Computed values

formula	case	theory	largest chlorine–zirconium–chlorine bond angle [degrees]
gaseous Zr(iPr)Cl3⁺	doublet, cation of: trichloro(isopropyl)zirconium	ωB97X-D3(BJ)	111